Calculated properties

Within r2SCAN shifted to the HSE06 gap, SnLa$_{2}$F$_{8}$ (C2/m, monoclinic) is found to have a refractive index at long wavelengths of 1.72, an electronic permittivity of 2.97, a refractive index at 589 nm of 1.75, a birefringence at long wavelengths of 0.023, a birefringence at 589 nm of 0.023 and a Abbe number of 44.